DFT results

According to HSE06 on r2SCAN+rVV10 geometries, La dopant on the Zr site at the 180° (100) domain wall in orthorhombic Pca2_1 ZrO2 (with the tetragonal pattern kept and the polar layers in register, charge -1, defect at (0, 0, 0) of the non-polar parent's cell, one defect per 51 Å² of wall) (remark: not checked against measurements; the wall slides freely from some places; the fixed cell favours places midway through a step; uncorrected for its images' field, which can attract the wall) has a domain-wall binding energy of the defect (positive = bound) of 0.155 eV.
According to r2SCAN on r2SCAN+rVV10 geometries, Zr in place of Hf at the 180° domain wall on (010) in polar orthorhombic (Pca21) HfO2 (with the tetragonal pattern kept and the polar layers in register, at -1% biaxial strain across the polar axis, charge 0, defect at (0, 0, 0) of the non-polar parent's cell, one defect per 53 Å² of wall) (remark: not checked against measurements) has a domain-wall binding energy of the defect (positive = bound) of 0.032 eV and an absolute energy difference between the two domains of 0.000 eV.
According to r2SCAN on r2SCAN+rVV10 geometries, N in place of O at the 180° domain wall on (010) in polar orthorhombic (Pca21) HfO2 (with the tetragonal pattern reversed and the polar layers in register, which is locally Pbca, charge -1, defect at (0.25, 0.25, 0.25) of the non-polar parent's cell, 4-fold O site, one defect per 53 Å² of wall) (remark: not checked against measurements; uncorrected for its images' field, which can attract the wall) has a domain-wall binding energy of the defect (positive = bound) of 0.010 eV and an absolute energy difference between the two domains of 0.000 eV.
According to HSE06 on r2SCAN+rVV10 geometries, N dopant on the O site at the 180° (010) domain wall in orthorhombic Pca2_1 Hf0.5Zr0.5O2 (with the tetragonal pattern reversed and the polar layers in register, which is locally Pbca, cations ordered in planes that alternate along c, charge -1, defect at (0.25, 0.25, 0.25) of the non-polar parent's cell, 4-fold O site, one defect per 53 Å² of wall) (remark: not checked against measurements; uncorrected for its images' field, which can attract the wall) has a domain-wall binding energy of the defect (positive = bound) of 0.023 eV and an absolute energy difference between the two domains of 0.008 eV.
According to PBEsol on r2SCAN+rVV10 geometries, Zr in place of Hf at the head-to-tail 90° domain wall on (011) in polar orthorhombic (Pca21) Hf0.5Zr0.5O2 (a twin that exchanges b and c, by the operation (a,c,b), cations ordered in planes that alternate along a, charge 0, defect at (0, 0, 0) of the non-polar parent's cell, one defect per 75 Å² of wall) (remark: not checked against measurements) has a domain-wall binding energy of the defect (positive = bound) of 0.002 eV and an absolute energy difference between the two domains of 0.000 eV.
At the r2SCAN on r2SCAN+rVV10 geometries level, polar orthorhombic Pca2₁ ZrO2 with an O vacancy at the 180° domain wall on (010) (with the tetragonal pattern reversed and the polar layers in register, which is locally Pbca, charge 0, defect at (0.25, 0.25, 0.25) of the non-polar parent's cell, 4-fold O site, one defect per 54 Å² of wall) (remark: not checked against measurements) shows a domain-wall binding energy of the defect (positive = bound) of 0.020 eV and an absolute energy difference between the two domains of 0.000 eV.
According to HSE06 on r2SCAN+rVV10 geometries, two paired substitutional Sc on Al sites at the 180° domain boundary on the (21-30) plane in wurtzite AlN (an IDB* with a kink every 2½ cells, whose step moves those kinks, charge 0, defect at (0.333, 0.667, 0) and (-0.667, -0.333, 0) of the non-polar parent's cell, one defect per 82 Å² of wall) (remark: not checked against measurements) has a domain-wall binding energy of the defect (positive = bound) of 0.054 eV and an absolute energy difference between the two domains of 0.000 eV.
At the PBEsol on r2SCAN+rVV10 geometries level, an Mg_Al–O_N complex at the 180° domain wall lying in the (21-30) plane of wurtzite AlN (an IDB* with a kink every 2½ cells, whose step moves those kinks, charge 0, defect at (0.333, 0.667, 0) and (0.333, 0.667, -0.5) of the non-polar parent's cell, one defect per 82 Å² of wall) (remark: not checked against measurements) shows a domain-wall binding energy of the defect (positive = bound) of 0.089 eV and an absolute energy difference between the two domains of 0.477 eV.
At the r2SCAN on r2SCAN+rVV10 geometries level, substitutional Y on the Zr site with a paired O vacancy at the 180° domain boundary on the (010) plane in polar Pca2₁ ZrO2 (with the tetragonal pattern reversed and the polar layers in register, which is locally Pbca, charge +1, defect at (0, 0, 0) and (0.25, -0.25, -0.25) of the non-polar parent's cell, 3-fold O site, one defect per 54 Å² of wall) (remark: not checked against measurements; the defect partly reverses its neighbours; the defect changes its form as the wall passes; a layer can be half reversed, so the wall's places are only nominal; uncorrected for its images' field, which can attract the wall) shows a domain-wall binding energy of the defect (positive = bound) of -0.064 eV.
At the PBEsol on r2SCAN+rVV10 geometries level, Cr-for-Al substitution at the (11-20) 180° domain wall of wurtzite-structure AlN (the armchair inversion boundary, charge 0, one defect per 107 Å² of wall) (remark: not checked against measurements) shows a domain-wall binding energy of the defect (positive = bound) of 0.226 eV and an absolute energy difference between the two domains of 0.001 eV.
According to HSE06 on r2SCAN+rVV10 geometries, O-for-N substitution at the (21-30) 180° domain wall of wurtzite-structure AlN (an IDB* with a kink every 2½ cells, whose step moves those kinks, at +4% biaxial strain across the polar axis, charge +1, one defect per 83 Å² of wall) (remark: not checked against measurements; uncorrected for its images' field, which can attract the wall) has a domain-wall binding energy of the defect (positive = bound) of 0.104 eV and an absolute energy difference between the two domains of 0.000 eV.
At the LDA on r2SCAN+rVV10 geometries level, Al dopant on the Hf site at the 180° (110) domain wall in orthorhombic Pca2_1 HfO2 (with the tetragonal pattern reversed and the polar layers in register, charge -1, defect at (0, 0, 0) of the non-polar parent's cell, one defect per 73 Å² of wall) (remark: not checked against measurements; uncorrected for its images' field, which can attract the wall) shows a domain-wall binding energy of the defect (positive = bound) of 0.087 eV and an absolute energy difference between the two domains of 0.001 eV.
According to r2SCAN+rVV10, substitutional Sr on the Hf site with a paired O vacancy at the 180° domain boundary on the (010) plane in polar Pca2₁ Hf0.5Zr0.5O2 (with the tetragonal pattern reversed and the polar layers in register, which is locally Pbca, cations ordered in planes that alternate along c, charge 0, defect at (0, 0, 0) and (0.25, -0.25, 0.25) of the non-polar parent's cell, 3-fold O site, one defect per 53 Å² of wall) (remark: not checked against measurements) has a domain-wall binding energy of the defect (positive = bound) of 0.121 eV and an absolute energy difference between the two domains of 0.000 eV.
According to LDA on r2SCAN+rVV10 geometries, niobium substituted for lithium at the 180° domain wall on the (11-20) plane of LiTaO3 (space group R3c) (the Y wall, charge +4, defect at (0.25, 0.25, 0.25) of the non-polar parent's rhombohedral cell, one defect per 81 Å² of wall) (remark: not checked against measurements; the periodic cell distorts the wall's potential step; uncorrected for its images' field, which can attract the wall) has a domain-wall binding energy of the defect (positive = bound) of 0.036 eV and an absolute energy difference between the two domains of 0.000 eV.
According to r2SCAN+rVV10, Al dopant on the Zr site at the 180° (010) domain wall in orthorhombic Pca2_1 ZrO2 (with the tetragonal pattern reversed and the polar layers in register, which is locally Pbca, charge -1, defect at (0, 0, 0) of the non-polar parent's cell, one defect per 54 Å² of wall) (remark: not checked against measurements; uncorrected for its images' field, which can attract the wall) has a domain-wall binding energy of the defect (positive = bound) of 0.012 eV and an absolute energy difference between the two domains of 0.004 eV.
At the PBEsol on r2SCAN+rVV10 geometries level, the Bi_Pb defect at a head-to-tail 90° (101) domain wall in tetragonal PbTiO3 (charge +1, defect at (0, 0, 0) of the non-polar parent's cell, one defect per 89 Å² of wall) (remark: not checked against measurements; the periodic cell distorts the wall's potential step; uncorrected for its images' field, which can attract the wall) shows a domain-wall binding energy of the defect (positive = bound) of 0.068 eV and an absolute energy difference between the two domains of 0.001 eV.
At the HSE06 on r2SCAN+rVV10 geometries level, tetragonal PbTiO3 with Ca replacing Pb at the 180° domain wall on (100) (with a and b clamped to SrTiO3, charge 0, defect at (0, 0, 0) of the non-polar parent's cell, one defect per 65 Å² of wall) (remark: not checked against measurements) shows a domain-wall binding energy of the defect (positive = bound) of -0.003 eV and an absolute energy difference between the two domains of 0.002 eV.
At the r2SCAN+rVV10 level, polar orthorhombic Pca2₁ HfO2 with an O vacancy at the 180° domain wall on (010) (with the tetragonal pattern reversed and the polar layers in register, which is locally Pbca, at +1% biaxial strain across the polar axis, charge +2, defect at (0.25, 0.25, 0.25) of the non-polar parent's cell, 4-fold O site, one defect per 53 Å² of wall) (remark: not checked against measurements; uncorrected for its images' field, which can attract the wall) shows a domain-wall binding energy of the defect (positive = bound) of -0.001 eV and an absolute energy difference between the two domains of 0.000 eV.
At the r2SCAN on r2SCAN+rVV10 geometries level, C-for-N substitution at the (10-10) 180° domain wall of wurtzite-structure AlN (the zigzag inversion boundary IDB*, at +4% biaxial strain across the polar axis, charge -1, one defect per 94 Å² of wall) (remark: not checked against measurements; uncorrected for its images' field, which can attract the wall) shows a domain-wall binding energy of the defect (positive = bound) of 0.042 eV and an absolute energy difference between the two domains of 0.000 eV.
According to r2SCAN+rVV10, substitutional Al on the Hf site with a paired O vacancy at the 180° domain boundary on the (100) plane in polar Pca2₁ Hf0.5Zr0.5O2 (with the tetragonal pattern reversed and the polar layers in register, cations ordered in planes that alternate along c, charge +1, defect at (0, 0, 0) and (0.25, -0.25, 0.25) of the non-polar parent's cell, 3-fold O site, one defect per 51 Å² of wall) (remark: not checked against measurements; the defect changes its form as the wall passes; a layer can be half reversed, so the wall's places are only nominal; the wall doesn't stay at some places; the wall slides freely from some places; uncorrected for its images' field, which can attract the wall) has a domain-wall binding energy of the defect (positive = bound) of 1.029 eV.
According to PBEsol on r2SCAN+rVV10 geometries, an Sc_Al–O_N complex at the 180° domain wall lying in the (21-30) plane of wurtzite AlN (an IDB* with a kink every 2½ cells, whose step moves those kinks, charge +1, defect at (0.333, 0.667, 0) and (0.333, 0.667, -0.5) of the non-polar parent's cell, one defect per 82 Å² of wall) (remark: not checked against measurements; uncorrected for its images' field, which can attract the wall) has a domain-wall binding energy of the defect (positive = bound) of 0.104 eV and an absolute energy difference between the two domains of 0.261 eV.
At the LDA on r2SCAN+rVV10 geometries level, substitutional Y on the Hf site with a paired O vacancy at the 180° domain boundary on the (010) plane in polar Pca2₁ Hf0.5Zr0.5O2 (with the tetragonal pattern reversed and the polar layers in register, which is locally Pbca, cations ordered in planes that alternate along c, charge +1, defect at (0, 0, 0) and (-0.25, -0.25, -0.25) of the non-polar parent's cell, 3-fold O site, one defect per 53 Å² of wall) (remark: not checked against measurements; uncorrected for its images' field, which can attract the wall) shows a domain-wall binding energy of the defect (positive = bound) of -0.013 eV and an absolute energy difference between the two domains of 0.750 eV.
According to r2SCAN on r2SCAN+rVV10 geometries, the Y_Hf defect at the head-to-tail 90° (011) domain wall in Pca21 HfO2 (a twin that exchanges b and c, by the operation (a,c,b), charge -1, defect at (0, 0, 0) of the non-polar parent's cell, one defect per 74 Å² of wall) (remark: not checked against measurements; the periodic cell distorts the wall's potential step; uncorrected for its images' field, which can attract the wall) has a domain-wall binding energy of the defect (positive = bound) of 0.028 eV and an absolute energy difference between the two domains of 0.001 eV.
At the LDA on r2SCAN+rVV10 geometries level, Mg in place of Zn paired with Mg in place of Zn at the 180° domain wall on (21-30) in wurtzite ZnO (an IDB* with a kink every 2½ cells, whose step moves those kinks, charge 0, defect at (0.333, 0.667, 0) and (-0.333, 0.333, -0.5) of the non-polar parent's cell, one defect per 89 Å² of wall) (remark: not checked against measurements) shows a domain-wall binding energy of the defect (positive = bound) of 0.027 eV and an absolute energy difference between the two domains of 0.000 eV.